Within r2SCAN, the (101̄1) face of trigonal AgScS₂ (P3̄m1, no. 164) (terminated by half a plane of Ag over S) is found to have a displacement of surface silver atoms away from the middle of the slab of -1.14 Å.
Within PBE0, V(Si)–Zr(Si) in alpha-quartz silicon(IV) oxide (P3₂21, no. 154) (remark: Zr_Si–v_Si(-2) can rearrange into a lower defect; Zr_Si–v_Si(-2) may not be converged; Zr_Si–v_Si can rearrange into a lower defect; the host may rearrange around v_Si(-2)) is found to have an E_bind (positive if bound) for (Zr(Si)–V(Si))[-2] formed from Zr(Si)[0] + V(Si)[-2] of 2.55 eV.
Within r2SCAN, monoclinic strontium dialuminate (C2/c, no. 15) is found to have a hull distance of 13 meV/atom, an E_coh of 6.32 eV/atom and a calculated density of 3.25 g/cc. Experiment gives SrAl4O7 (β, orthorhombic, Cmme) a density of 4.84 g/cm³ (single crystal, X-ray density, phase prepared at high pressure).
The (10-116) surface of Zn4TeSe3 (R3m) (ending in Zn4TeSe3 over Zn4TeSe3) was studied in r2SCAN+rVV10, where its surface energy averaged over both terminations equals 0.49 J/m² and its mean direction-averaged surface stress (tensile positive) equals 0.4 N/m.
Mg on Ga's site in Cu2InGaO4 (P-3m1) (in the growth that favours it most) was studied in r2SCAN with HSE06 band edges (remark: further charges may be stable), where its defect formation energy at the valence band maximum (q = -1) equals 0.92 eV.
Within r2SCAN, the (101) face of tetragonal BaZnPF (P4/nmm, no. 129) (terminated by Ba over ZnF) is found to have an isotropic surface stress f (tensile positive) of 0.3 N/m.
The (010) face of orthorhombic ZnAlON (Pca2₁, no. 29) (terminated by ZnO over AlN) was studied in r2SCAN, where its displacement of surface zinc atoms away from the middle of the slab equals -0.18 Å and its displacement of surface oxygen atoms away from the middle of the slab equals 0.00 Å.
Within r2SCAN, a random alloy of Ag2Zn0.75Fe0.25SiS4 (Pc) is found to have a site-averaged size of the atomic-sphere spin moment on iron of 3.26 Bohr magnetons.
The (011̄8) face of rhombohedral MgZnSe₂ (R3m, no. 160) (terminated by MgZnSe₂ over MgZnSe₂) was studied in r2SCAN+rVV10, where its surface energy averaged over both terminations equals 0.57 J/m² and its mean direction-averaged surface stress (tensile positive) equals 0.3 N/m.
Within r2SCAN, the (112) surface of Ca10Si6F (I-42m) (ending in Ca over 2 Ca) is found to have a work function φ of 2.64 eV.
Within r2SCAN, the (101) face of melilite-type Ba₂ZnGe₂O₇ (terminated by O (out of GeO) over Ba, 2 O, Ge (out of GeO) and ZnO) is found to have a surface formation energy of 0.81 J/m².
Within r2SCAN with HSE06 band edges, the Se(Al) defect in monoclinic dialuminum triselenide (Cc, no. 9) (at (0, 0.07, 0), Wyckoff 4a) (remark: further charges may be stable) is found to have an E(0/-1) - E_VBM of 0.89 eV, an E_CBM - E(0/-1) of 2.00 eV, an E(-1/-3) - E_VBM of 1.89 eV and an E_CBM - E(-1/-3) of 1.00 eV.
The (010) face of triclinic Na₂Cu₂Si₄O₁₁ (P1̄, no. 2) (terminated by Na over O and Si) was studied in r2SCAN, where its surface formation energy equals 0.75 J/m².
The (001) face of monoclinic AgFe(SO₄)₂ (C2/m, no. 12) (terminated by half a plane of Ag over O, from the bulk band edges) was studied in r2SCAN+U, where its EA equals 4.53 eV.
Within r2SCAN, the (001) face of tetragonal Ca₅Zn₃ (I4/mcm, no. 140) (terminated by half a plane of Zn over 2 Ca) is found to have a work function φ of 3.18 eV.
The V(O) defect in 9R perovskite barium metasilicate (18h site at (0.14, 0.86, 0.56)) was studied in DD-RSH-CAM (remark: further charges may be stable), where its E(+2/+1) - E_VBM equals 4.92 eV, its E_CBM - E(+2/+1) equals 1.96 eV, its E(+1/0) - E_VBM equals 4.97 eV and its E_CBM - E(+1/0) equals 1.91 eV.
Within r2SCAN, the (110) face of D03 TaW₃ (terminated by TaW₃ over TaW₃) is found to have a work function φ of 4.78 eV.
Within r2SCAN, the (0001) face of trigonal BaGa₂H₂ (P3̄m1, no. 164) (terminated by half a plane of Ba over H) is found to have a displacement of surface barium atoms away from the middle of the slab of -0.47 Å.
Within r2SCAN, the (110) face of monoclinic YCu₂O₄ (C2/c, no. 15) (terminated by half a plane of Cu over YO) is found to have an isotropic surface stress f (tensile positive) of 0.3 N/m.
Within r2SCAN with HSE06 band edges, the Baᵢ defect in rhombohedral barium metatitanate is found to have a no. of unpaired e⁻ (charge +2) of 0.00 and a no. of unpaired e⁻ (charge +1) of 1.
The Li(Mg) defect in monoclinic Mg₂HfO₄ (C2/m, no. 12) was studied in r2SCAN with HSE06 band edges (remark: further charges may be stable), where its no. of unpaired e⁻ (charge 0) equals 1 and its no. of unpaired e⁻ (charge -1) equals 0.00.
Within r2SCAN, the (110) surface of half-Heusler YAuSn (F-43m) (ending in YAuSn over YAuSn, from the bulk band edges) is found to have an EA of 3.85 eV.
The (110) face of L12 TaCo₃ (terminated by half a plane of Co over TaCo) was studied in r2SCAN, where its isotropic surface stress f (tensile positive) equals 1.5 N/m.
The (110) face of half-Heusler YPdSb (terminated by YPdSb over YPdSb, from the bulk band edges) was studied in HSE06, where its EA equals 3.21 eV.